optPBE-vdW predicts that rhombohedral SrAgBi [R-3m, no. 166] has a density of electronic states g(E) within roughly 0.2 eV on either side of the Fermi level of 0.197 states/eV per atom.
HSEsol gives the (100) face of tetragonal ScGeTe [P4/nmm, no. 129] (slab thickness = 17.2 Å) a density of electronic states g(E) within roughly 0.2 eV on either side of the Fermi level of 0.363 states/eV per atom.